* Ti4C3Bi in R-3m: PBEsol+DMFT theoretical band gap 0.00 eV
* Ir2BC3 in Fmm2: HSE12s theoretical band gap 0.00 eV
* TaScS4 in P2/m, biaxially strained by +1.6% in the (100) plane: r2SCAN+D3(BJ) theoretical band gap 0.33 eV
* NiPt9Mg2 in P4/mmm: TM theoretical band gap 0.00 eV
* C26H26Br2N2O3 in P-1: r2SCAN+D3(BJ) theoretical band gap 1.12 eV
* ZnCoSc in Imma: PBEsol theoretical band gap 0.00 eV
* Au4V in C2/m, -2.4% equibiaxial strain in (001), other strain components zero: PBEsol theoretical band gap 0.00 eV
* PdV4 in Fmmm, at 12 gigapascals: r²SCAN theoretical band gap 0.00 eV